GaN, cadmium-magnesium pair (Cd_{Ga}–Mg_{Ga}), μ_tot(q = 0) = 2 μB, μ_tot(q = -1) = 1 μB
functional: DD-r²SCAN + one-dimensional multiphonon theory with HSE06 coupling
remark: from an extrapolated curve; near or past the s-wave limit, so it only shows fast capture; such values missed their lab check badly, and real capture can be far faster
direct multiphonon capture cross-section at 300 K (hole capture at charge -1): 2.6e-13 cm²

beta-Ga2O3 (space group C2/m), Li on Ga's site next to a vacancy of O, on the Ga site with 4 O neighbours at a mean 1.84 Å and the O site with 3 Ga neighbours at a mean 1.91 Å, net spin 1 μB at charge +1 and 0 μB at charge 0
functional: r²SCAN + one-dimensional multiphonon theory with HSE06 coupling
remark: the host also self-traps holes; from an extrapolated curve; such values missed their lab check badly, and real capture can be far faster
direct multiphonon capture cross-section at 300 K (hole capture at charge 0): 4e-16 cm²

sinoite (Si₂N₂O), silicon-site germanium, μ_tot(q = -1) = 1 μB, μ_tot(q = -2) = 0 μB
functional: DD-r²SCAN + one-dimensional multiphonon theory with HSE06 coupling
remark: one charge is never the lowest (negative U); it has rearranged away from the named sites; the same atoms are lower as another defect; one vibration describes it poorly; depends on where the coupling is taken; such values missed their lab check badly, and real capture can be far faster
direct multiphonon capture cross-section at 300 K (electron capture at charge -1): 3.7e-17 cm²

ZnO, oxygen-site carbon, μ_tot(q = +3) = 1 μB, μ_tot(q = +2) = 0 μB, q = +3 in a metastable atomic configuration
functional: HISS + one-dimensional multiphonon theory with HSE06 coupling
remark: one charge is never the lowest (negative U); the repulsion is overstated; such values missed their lab check badly, and real capture can be far faster
direct multiphonon capture cross-section at 300 K (hole capture at charge +2): 5.4e-21 cm²

AlN, titanium-hydrogen pair (Ti_{Al}–Hᵢ), μ_tot(q = 0) = 0 μB, μ_tot(q = -1) = 1 μB
functional: HSE06 + one-dimensional multiphonon theory
remark: such values missed their lab check badly, and real capture can be far faster
direct multiphonon capture cross-section at 300 K (electron capture at charge 0): 5e-18 cm²
direct multiphonon capture cross-section at 150 K (electron capture at charge 0): 6.4e-18 cm²
direct multiphonon capture cross-section at 450 K (electron capture at charge 0): 5.1e-18 cm²
direct multiphonon capture coefficient at 300 K (electron capture at charge 0): 1.1e-10 cm³/s
activation energy of the capture cross-section near 300 K (electron capture at charge 0): 0.00 eV

zinc-blende SiGe, carbon-vacancy pair (C_{Si}–V_{Ge}), chemically ordered alloy, total spin moment of 1 μ_B in the -1 charge state and 0 μ_B in the -2 charge state
functional: HISS + one-dimensional multiphonon theory with HSE06 coupling
remark: the same atoms are lower as another defect; such values missed their lab check badly, and real capture can be far faster
direct multiphonon capture cross-section at 300 K (electron capture at charge -1): 4.7e-16 cm²

4H-SiC (space group P6₃mc), scandium-vacancy pair (Sc_{Si}–V_{Si}), hk configuration on Si sites, total magnetic moment 3 μ_B for q = -2 and 2 μ_B for q = -3
functional: HISS + one-dimensional multiphonon theory with HSE06 coupling
remark: the same atoms are lower as another defect; the spin is unsure; the pair isn't bound at some charges; from an extrapolated curve; other routes probably dominate; such values missed their lab check badly, and real capture can be far faster
direct multiphonon capture cross-section at 300 K (electron capture at charge -2): 3.4e-21 cm²

alpha-quartz SiO₂, vacancy-hydrogen pair (V_{O}–Hᵢ), μ_tot(q = +1) = 0 μB, μ_tot(q = 0) = 1 μB
functional: HISS + one-dimensional multiphonon theory with HSE06 coupling
remark: one charge is never the lowest (negative U); one vibration describes it poorly; from an extrapolated curve; such values missed their lab check badly, and real capture can be far faster
direct multiphonon capture cross-section at 300 K (electron capture at charge +1): 1.1e-14 cm²

α-Al2O3 (space group R-3c), Be on Al's site, net spin 2 μB at charge +1 and 1 μB at charge 0
functional: r²SCAN + one-dimensional multiphonon theory with HSE06 coupling
remark: from an extrapolated curve; such values missed their lab check badly, and real capture can be far faster
direct multiphonon capture cross-section at 300 K (hole capture at charge 0): 2.7e-16 cm²

HfO2 (space group Pca21), C on O's site, on the O site with 4 Hf neighbours at a mean 2.18 Å, net spin 0 μB at charge +2 and 1 μB at charge +1, in a metastable form at charge +1
functional: HISS + one-dimensional multiphonon theory with HSE06 coupling
remark: it has rearranged away from the named sites; from an extrapolated curve; near or past the s-wave limit, so it only shows fast capture; such values missed their lab check badly, and real capture can be far faster
direct multiphonon capture cross-section at 300 K (electron capture at charge +2): 1.5e-14 cm²

GaAs, vacancy-hydrogen pair (V_{Ga}–Hᵢ), μ_tot(q = 0) = 2 μB, μ_tot(q = -1) = 1 μB
functional: HISS + one-dimensional multiphonon theory with HSE06 coupling
remark: the spin is unsure; the carrier changes its orbital on the way; from an extrapolated curve; near or past the s-wave limit, so it only shows fast capture; such values missed their lab check badly, and real capture can be far faster
direct multiphonon capture cross-section at 300 K (hole capture at charge -1): 2.4e-13 cm²

GaP, missing phosphorus atom, μ_tot(q = +2) = 1 μB, μ_tot(q = +1) = 0 μB
functional: r²SCAN + one-dimensional multiphonon theory with HSE06 coupling
remark: one charge is never the lowest (negative U); one charge would lose its carrier to a band; such values missed their lab check badly, and real capture can be far faster
direct multiphonon capture cross-section at 300 K (hole capture at charge +1): 1.5e-21 cm²

Si, antimony-silicon pair (Sb_{Si}–Siᵢ), μ_tot(q = +1) = 0 μB, μ_tot(q = 0) = 1 μB, q = +1 in a metastable atomic configuration
functional: DD-r²SCAN + one-dimensional multiphonon theory with HSE06 coupling
remark: it has rearranged away from the named sites; other routes probably dominate; such values missed their lab check badly, and real capture can be far faster
direct multiphonon capture cross-section at 300 K (hole capture at charge 0): 4.5e-18 cm²

rutile SnO2 (space group P42/mnm), Co on Sn's site, net spin 1 μB at charge 0 and 2 μB at charge -1, in a metastable form at charge -1
functional: r²SCAN + one-dimensional multiphonon theory with HSE06 coupling
remark: a lower electronic state was found; other routes probably dominate; such values missed their lab check badly, and real capture can be far faster
direct multiphonon capture cross-section at 300 K (hole capture at charge -1): 8.6e-19 cm²